- HCl-modified hydroxylated m-HfO2(-111) (2.3 terminal + 2.3 bridging OH/nm², plus 6.1 HCl/nm²), recoil ejection of HCl from the surface, kick along the outward normal to the group HCl as a whole, which has no covalent bonds to the surface and whose Cl is outermost, 1.31 nm² cell at 0 K: r2SCAN molecular dynamics (remark: not checked against measurements) outward translational energy of desorbed HCl (estimated, 0.3374 eV recoil) 0.01 eV, outward translational energy of desorbed HCl (estimated, 0.4975 eV recoil) 0.17 eV, outward translational energy of desorbed HCl (estimated, 0.8292 eV recoil) 0.50 eV